Computed values

[hybrid DFT (HSE06)] Ba2In4GeSn3 (space group P-4m2), neutral In-on-Sn antisite (5-fold site), 30-atom cell: density of states within about 0.4 eV of the Fermi energy = 0.284 states/eV per atom
[hybrid DFT (HSE06)] Sr2Pd5P2 (space group P4/mmm, tetragonal), neutral Sr vacancy (12-fold site), 36-atom cell: density of states within about 0.4 eV of the Fermi energy = 0.358 states/eV per atom